First-principles data

| Formula | Space group | Case | Functional | Remark | ΔEf [eV/atom] |
|---|---|---|---|---|---|
| HfZrNbSb | I4/mmm | - | r2SCAN+D3(BJ)-ATM | - | -0.43 |
| In7P2As3Sb2 | Cm | - | r2SCAN | - | -0.32 |
| Ta2MnIr2NiZn2 | P-4m2 | - | r2SCAN | - | -0.38 |
| Ti4ReCo | Cmmm | - | SCAN+rVV10 | doubtful: it includes the strain energy of another functional's geometry | -0.32 |
| Ti2SnN | P63/mmc | - | PET-OMat-S (machine-learned potential) | - | -1.12 |
| Ni2PbGa2 | P63/mmc | - | r2SCAN+rVV10 | - | -0.12 |
| Sn2TeSe6 | P-31m | - | MACE-MPA-0+D3(BJ) (machine-learned potential) | - | -0.30 |
| FePd2Co2Pt4 | Cm | - | LDA | doubtful: it includes the strain energy of another functional's geometry | -0.01 |
| Zr8In4Zn3Ga | I4/mmm | - | r2SCAN | - | -0.40 |
| WV3C2N2 | P-6m2 | - | PBEsol | - | -0.58 |
| Y4IrTe3 | Cmmm | Imma configuration | PBEsol | - | -1.22 |
| Hf4InC2Bi | P-6m2 | - | rMS-RPBEl | - | -0.71 |
| Hf3S2Te4 | P3m1 | - | rev-vdW-DF2 | - | -1.11 |
| potassium tetrafluoronickelate | I4/mmm | - | AM05 | not the ground state | -2.34 |
| Au7Ni | I4/mmm | - | BEEF-vdW | - | 0.04 |
| TaW2 | Cmmm | - | PBEsol | - | -0.10 |